reaction Ru(C6H6)(chd)* → Ru(cyclo[CH2CHCHCHCHCH])(C6H6)* + H* on Ru(0001) precovered with 5.0 O per nm², 1.59 nm² cell, chd: 1,3-cyclohexadiene by harmonic transition-state theory on r²SCAN+rVV10//rev-vdW-DF2 (remark: the same calculation in rev-vdW-DF2 missed its lab check on clean surfaces' barriers; may be too fast, as any rise to the separated fragments isn't counted) -> log10 k_fwd (s⁻¹) at 200 °C -1.3, log10 k_fwd (s⁻¹) at 300 °C 1.1, log10 k_fwd (s⁻¹) at 400 °C 2.8
CH3C(CH2)N* → CH3C(CH)N* + H* on Mo(321) by harmonic transition-state theory on RPBE//rev-vdW-DF2 -> log10 k_fwd (s⁻¹) at 200 °C 9.7, log10 k_fwd (s⁻¹) at 300 °C 10.4, log10 k_fwd (s⁻¹) at 400 °C 10.9, 300 °C reverse rate constant per site at unit coverages, log10(k/s⁻¹) 3.1